First-principles data

crystal  case  method  remark  result
SH/H-terminated Ge(100)-(2×1) (one of each per dimer, all SH on the same side of the dimer row)  N atom (in C6H18HfN3; bonded to 2 C and Hf; one of 3 alike) of the adsorbed product of the step S-H* + Hf(NMe2)4 → S-Hf(NMe2)3* + HNMe2, adsorbed at a surface density of 0.78 × 10¹⁴ per cm²  r2SCAN+rVV10  the product may have lower forms  smallest bonded N–C distance 1.44 Å; d_max(N–C) 1.45 Å; N–Hf bond length 2.00 Å; z coordinate relative to the highest non-hydrogen atom of the slab without adsorbate 3.1 Å
clean Ti(0001)  N atom (in C2H6N; bonded to 2 C, and to 2 Ti of the surface) of reacted SiMe2(NMe2)2 (split into C4H10NSi (on Ti), 2 × H (on Ti) and C2H6N (on Ti)), adsorbed at a surface density of 0.84 × 10¹⁴ per cm²  r2SCAN+rVV10  other products may be lower  smallest bonded N–C distance 1.43 Å; d_max(N–C) 1.47 Å; shortest N–Ti bond length to the surface 2.13 Å; d_max(N–Ti_surf) 2.21 Å; z coordinate relative to the highest non-hydrogen atom of the slab without adsorbate 1.8 Å
pristine C54 TiSi2(001)  N atom (in C3H8N; bonded to 2 C, and to Ti of the surface) of reacted Ti(NEtMe)4 (split into C9H24N3Ti (on Si and Ti) and C3H8N (on Ti)), adsorbed at a surface density of 0.64 × 10¹⁴ per cm²  r2SCAN+rVV10  the thin slab distorts; the surface is metastable, as it has a lower form; other products may be lower  smallest bonded N–C distance 1.45 Å; d_max(N–C) 1.46 Å; interatomic distance of the N-Ti bond (adsorbate to substrate) 1.98 Å; z coordinate relative to the highest non-hydrogen atom of the slab without adsorbate 2.1 Å